DFT results

crystal	symmetry	theory	refractive index (589 nm, 8° from c)	refractive index n$_{b}$ at 589 nm	refractive index n for 589 nm light polarised nearly normal to the b–c plane
GdPSeS3	P21/m	r2SCAN+rVV10 shifted to the HSE06 gap	2.46	2.55	2.63